With r2SCAN meta-GGA, we obtain for a Zn atom (bonded to 5 O; 3.25 Å from the defect) at an O vacancy holding two H (charge +2; as one H on metal and a hydroxyl; the missing O was bonded to 2 Ga and 2 Zn; nearest metals Ga at 1.8 Å, Ga at 1.9 Å, Zn at 2.6 Å, Zn at 3.4 Å and Zn at 3.6 Å) in low-density amorphous InGaZnO4 (5.24 g/cm³) (remark: not checked against measurements; a learned potential made the glass; includes a lasting rearrangement of the glass; without the cell's charged background, about 0.2 eV higher per unit of positive charge; with the core hole its sign may differ) an initial-state Zn 1s binding-energy shift (relative to its element's mean in the defect-free film) of -0.36 eV and an initial-state Zn 1s binding-energy shift (relative to the same atom without the defect) of -0.03 eV.

With r²SCAN+rVV10, we obtain for a C DB backed by three Si atoms near the interface of SiO2 with the polar faces of 4H-SiC, interface model 2 (0.8 Å into the 4H-SiC from interface 2, the C face, (000-1), of 4H-SiC against SiO2, total charge 0, reaction: C• + H2 → C-H + H) (remark: one path at one site in one model; the same calculation in HSE06 missed its lab check) a forward barrier of 0.41 eV, a reverse barrier of 0.35 eV and a reaction energy (final less initial state) of 0.06 eV.

With HSE06 hybrid DFT, we obtain for a Si interstitial (Si_i) in low quartz (SiO2) (charge +3, spin 1/2, about C1 symmetry, nucleus: O with 3 Si at 1.72 to 1.78 Å, 1.78 Å from the atom with the most spin) (remark: this charge is never the stable one) an isotropic ¹⁷O hyperfine coupling a of -59.2 MHz, an axial ¹⁷O hyperfine coupling b (A∥ = a + 2b) of -8.35 MHz, a quadrupole coupling eQVzz/h of ¹⁷O of 6.01 MHz, a field-gradient asymmetry η of 0.10, a net spin on the atom (in its Voronoi cell) of 0.054 electrons and a net s spin on the atom (in its PAW sphere) of 0.007 electrons.

With rev-vdW-DF2//r²SCAN+rVV10, we obtain for the reaction Be (adatom) + In (top layer) → Be (top layer) + In (adatom) (an adatom's exchange into the top layer) on InN(10-10) clean surface (1.61 nm² cell) (remark: not checked against measurements; a carrier lies partly on the slab's underside) an activation barrier of 0.74 eV and a reverse barrier of 2.31 eV.

Calculations on the recoil ejection of Cl from the surface of hydroxylated monoclinic HfO2(-111), with 2.3 terminal OH and 2.3 bridging OH per nm², then modified (OH replaced by Cl: 3.1 per nm²) (kick along the outward normal to the Cl atom, which has 2 Cl-Hf bonds to the surface and lies 0.28 Å below the highest atom, 1.31 nm² cell at 0 K) with r2SCAN meta-GGA yield a mean length of its Cl-Hf bonds to the surface (before the kick) of 2.59 Å, a Bader charge of the kicked Cl (before the kick) of -0.68 e and a mean Bader charge of the Hf bonded to it (before the kick) of 2.60 e.

Calculations on a surface Al atom (bonded to 3 O and F; 1.7 Å below the adsorbate-free surface's top heavy atom) beside reacted InMe3 (split into C2H6In (on F) and CH3 (on Al)) on non-crystalline Al2O3 carrying 7.2 fluorine atoms per nm² of surface (coverage 0.90 per nm²) with r²SCAN ΔSCF on r²SCAN+rVV10 geometries (remark: its lab check passed, but had no case like this; one small patch, and a learned potential made the glass; the surface is metastable, as it has a lower form; its calibration, in a metal, may not carry over; other products may be lower) yield a core-level Al 2p3/2 binding energy (from the vacuum level of the adsorbate-free surface, calibrated to one measured line) of 80.54 eV.

Calculations on a Si dangling bond (backed by two N and one O) with added OH near the interface of Si2N2O on Si(001) (3.5 Å into the amorphous Si2N2O from interface 1) with HISS (remark: one site in one model; the site was built around H, so may be tight; a lower structure may be missing; not checked against measurements) yield a passivation reaction energy (negative if exothermic) exchanging atoms with O2 molecules and H2 molecules (Fermi level at mid-gap of Si) of -5.44 eV and a passivation reaction energy (negative if exothermic) from H2O, releasing 1/2 H2 (Fermi level at mid-gap of Si) of -2.68 eV.

Calculations on the reaction In(HCOO)3* → In vacancy + In(HCOO)3(g) at a top In atom (originally bonded to 3 O and 3 F) on F-covered bixbyite In2O3(111) with 3.4 F atoms per nm² (1.78 nm² cell) with r²SCAN+rVV10 (remark: not checked against measurements; a state may be metastable) yield a desorption energy of the etch product of 5.17 eV.